First-principles data

r2SCAN on HSE06 geometries predicts that Sn on Hf's site next to Ti on Hf's site in monoclinic HfO2 (P21/c) (charge -1, spin 1/2, about C1 symmetry, nucleus: Hf with 7 O at 2.05 to 2.25 Å, 3.38 Å from the atom with the most spin) (remark: hardly checked against measurements for such a metal; the isotropic part lacks core polarization) has an isotropic hyperfine coupling constant of ¹⁷⁷Hf of 9.58 MHz and a ¹⁷⁷Hf anisotropic hyperfine parameter b (A∥ = a + 2b) of -0.23 MHz.